Crystal & Symmetry & Case & Functional & Remark & Result \\
\hline
Mg3ZnTe4 & P-43m & Li on Mg's site & the study of a defect (r²SCAN+rVV10, against HSE06's band edges, with one trapped carrier's self-interaction removed) & - & E$_{form}$ (mid-gap Fermi level, growth conditions favoring the defect) 0.17 eV \\
Ti$_{3}$C$_{2}$N & Immm, No. 71 & - & r²SCAN & - & ΔH$_{f}$ -1.35 eV per atom \\
Y$_{2}$Ta$_{3}$Ge$_{4}$ & Pnma, No. 62 & (010)-oriented surface & the study of adsorption in HSE06 (starting from r²SCAN's structures) & - & E$_{ads}$(H) from HSE06 -0.93 eV; OH adsorption energy (HSE06) -1.752 eV; HSE06-calculated ΔE_H* − ΔE_OH* 0.82 eV \\
Ta$_{11}$Ir$_{4}$ & P4$_{2}$/mnm, No. 136 & - & r²SCAN & - & atomic volume 17.0 A^3/atom \\
PrIrBr & P$\bar{3}$m1, No. 164 & orbitals: Br Ir Pr & r²SCAN+rVV10 & 4f levels left out & ionisation energy of a free-standing layer 4.73 eV; work function difference ΔΦ between the two faces of a free-standing layer 0.00 eV; computed band gap increase from bulk to freestanding monolayer 0.00 eV; E$_{exf}$ per unit area 13.26 meV/Å²; Br s contribution to the DOS at the Fermi level of the freestanding layer 0.00 % \\
boron monoselenide & C2/m, No. 12 & - & HSE06+D3 & - & ΔH$_{f}$ -0.25 eV per atom \\
Cd4Te2SeS & I-42m & (001) surface & r²SCAN+rVV10 & - & surface energy 0.52 J/m2 \\
Sr2HfS4 & Pbam & - & HSE06 & - & computed band gap 2.40 eV \\